* ligand-exchange pathway from MoBr4 + SiH2I2 to MoBr3I + SiH2BrI in the gas phase: PBE0-D3(BJ)//ωB97X-D3(BJ) (remark: not checked against measurements) activation enthalpy at 298 K (from separated reactants, triplet path) 52.0 kJ/mol
* TiN (titanium nitride) [Fm-3m, no. 225], randomly distributed Cu_Ti substitutional defects, 6% of Ti sites, equivalent to 2.9 per 100 total lattice sites, no thermal vibrations, isotropic average: LDA + Kubo-Greenwood on PBEsol geometries residual resistivity 22.7 μΩ cm, residual resistivity per defect concentration 7.9 μΩ cm per % of sites
* HfO2(-111) (monoclinic, hydroxylated, terminal OH 2.3/nm², bridging OH 2.3/nm²), band of the bend of OH bonded to two Hf (the 5th highest in wavenumber of 6 such; one mode per cell) at the reacting site after the step O-H* + TaCl5 → O-TaCl4* + HCl, 1.3 nm² supercell: DFT (PBEsol) (remark: not checked against measurements; the product may have lower forms; less sure, as it couples to atoms that were held; rough, from few k-points) infrared intensity (per cell, summed over both in-plane directions) 270 km/mol
* beta-gallium oxide, pair made of substitutional Sn on the Ga site and substitutional Al on the Ga site, charge +1, on the Ga site with 6 O at 1.94 to 2.07 Å, atom: O with 2 Ga at 1.90 to 2.07 Å, 1 Al at 2.05 Å and 1 Sn at 2.11 Å, 2.1 Å from the defect: r2SCAN ΔSCF (remark: such values missed their lab check) core-level O 1s binding-energy shift (relative to the same site in the perfect crystal) 0.74 eV, core-level O 1s binding-energy shift (relative to the mean over O's sites in the perfect crystal) 0.84 eV, initial-state part of the O 1s shift (relative to the same site in the perfect crystal) 0.67 eV, final-state (screening) part of the O 1s shift (relative to the same site in the perfect crystal) 0.07 eV